Simulation summary

With r2SCAN, we obtain for tetragonal LaGeO2Br in I4mm a hole conductivity effective mass (directional harmonic mean) of 1.477 mₑ. Calculations on orthorhombic Nb11W in Cmmm with r2SCAN yield a ρ of 9.373 g/cm3, an average nearest-neighbor distance of 2.829 angstrom, a lattice constant a of 4.637 angstrom, a b-axis length of 14.02 angstrom, a c-axis length of 6.572 angstrom and a ⟨d⟩ from the W site to its 8 NNs of 2.822 angstrom.